r2SCAN+rVV10 run on a 3-atom Ir cluster on bare NiAl(110), lowest flat-lying form finished: shortest Ir-Ir distance within the cluster = 2.50 Å, shortest distance to a surface Al atom = 2.35 Å, net Bader charge on the cluster = -3.46 e, net Hirshfeld spin moment on the cluster = 0.0 μB, adhesion energy against the free cluster frozen in this shape (positive if bound) = 11.75 eV
DFT (r2SCAN) run on CuAuSn [I4/mmm] finished: lattice constant a = 4.118 Å, lattice constant c = 12.793 Å
ωB97M-V//ωB97X-D3(BJ) run on gaseous P(SiH3)3, name: tris(silyl)phosphine (remark: the ion is at best metastable) finished: Si 3p share of the extra electron's orbital in the relaxed anion = 39 %, P 3p share of the extra electron's orbital in the relaxed anion = 31 %, Si 3s share of the extra electron's orbital in the relaxed anion = 14 %, H 1s share of the extra electron's orbital in the relaxed anion = 10 %, root-mean-square radius of the extra electron's orbital in the relaxed anion = 2.4 Å
r2SCAN on r2SCAN+rVV10 geometries run on bare Si(100) p(2×2) surface with tilted dimers, surface Si atom (bonded to 3 Si, and to F of the adsorbate; 0.3 Å below the adsorbate-free surface's top heavy atom; one of 2 alike) beside reacted octafluorocyclobutane (split into C4F6 (with no bond to the surface) and 2 × F (on Si)), areal coverage of 0.85 per square nanometer (remark: other products may be lower) finished: Bader charge of Si (ground state) = 0.73 e, Bader charge of Si (with the core hole, counting its charge) = -0.26 e, range of the initial-state Si 2p3/2 shifts over the like atoms (highest less lowest) = 0.32 eV
r2SCAN+rVV10 on rescaled rev-vdW-DF2 geometries run on nitrogen ingress at the (111) face of molybdenum, 1.9 N/nm², most stable site at depth ≤ 2.15 Å → most stable site at 2.15–4.3 Å depth finished: overall barrier (without zero-point energy) = 1.17 eV
DFT (r2SCAN) run on amorphous In-Ga-Zn-O (In:Ga:Zn = 3:1:1), In atom (bonded to 5 O; 3.51 Å from the defect) at interstitial H (charge +1; as a hydroxyl; nearest metals In at 2.4 Å, In at 2.8 Å, Zn at 2.8 Å, In at 2.8 Å and In at 2.9 Å) (remark: not checked against measurements; a learned potential made the glass; without the cell's charged background, about 0.2 eV higher per unit of positive charge; with the core hole its sign may differ) finished: initial-state In 1s binding-energy shift (relative to its element's mean in the defect-free film) = 0.46 eV, initial-state In 1s binding-energy shift (relative to the same atom without the defect) = 0.00 eV
rev-vdW-DF2 run on CH3NC(CH3)NCH/RhAl(110) with mixed Al/Rh termination (remark: this method missed its lab check) finished: formation energy (against CH4(g), NH3(g) and H2(g)) = 4.16 eV
r2SCAN (VASP) run on Ru [Fm-3m], Mg on Ru's site at the intrinsic stacking fault on (111) finished: Bader charge of Mg (on the site nearest the fault plane) = 1.5 e, shortest Mg-Ru distance (on the site nearest the fault plane) = 2.698 Å, displacement of Mg off its site (on the site nearest the fault plane) = 0.08 Å, Bader charge of Mg (far from the fault) = 1.5 e, shortest Mg-Ru distance (far from the fault) = 2.741 Å, displacement of Mg off its site (far from the fault) = 0.00 Å
PW6B95-D3(BJ)//ωB97X-D3(BJ) run on precursor complex in the gas-phase ligand metathesis of GaF3 with Si2H6 giving GaHF2 and SiH3SiH2F, spin multiplicity 1 (remark: not checked against measurements) finished: enthalpy at 298 K relative to the separated reactants = -40.4 kJ/mol
a mean-field microkinetic model on r2SCAN+rVV10//rev-vdW-DF2 (worse than guessing on published processes) run on thermal ALD of Rh on Rh(111) from Rh(acac)(cod), then (CH3)2NNH2, doses: 10 Pa for 2 s then 100 Pa for 10 s, with 5 s purges, acac: acetylacetonate, cod: 1,5-cyclooctadiene (remark: this model missed its lab check; the model has no sink for the precursor's carbon, so any that stays limits growth; the slab's lower magnetic state isn't used; no growth of Rh, with solid C favoured; that may be false, as this functional puts deposition too far uphill) finished: net Rh growth per cycle (200 °C) = 0.00 atoms/nm², net Rh growth per cycle (300 °C) = 0.00 atoms/nm², net Rh growth per cycle (400 °C) = 0.00 atoms/nm²
CCSD(T)//ωB97X-D3(BJ) run on gaseous CoFCl, name: chlorofluorocobalt (remark: not checked against measurements; spin-contaminated) finished: vertical electron affinity = 2.25 eV, adiabatic electron affinity = 2.26 eV, anion vertical detachment energy = 2.36 eV
RPBE + transition-state theory with r2SCAN vibrations run on adsorbed Si atom on Pd/Si-terminated Pd2Si(10-10) (Fe2P type), ideal surface with the energetically preferred termination (remark: the same calculation in r2SCAN missed its lab check on pure metals' adatoms; the vibrations may not be converged with the k-points; the crystal distorts easily, so it may depend on the cell; may be far off, as the crystal is nearly unstable) finished: log10 of the defect's own diffusion coefficient in cm²/s at 300 °C (across [001]) = -8.2, log10 of the surface mass-transport diffusivity δD in cm³/s at 100 °C (across [001], stoichiometric crystal) = -30.9, log10 of the surface mass-transport diffusivity δD in cm³/s at 300 °C (across [001], stoichiometric crystal) = -23.6, log10 of the surface mass-transport diffusivity δD in cm³/s at 400 °C (across [001], stoichiometric crystal) = -21.6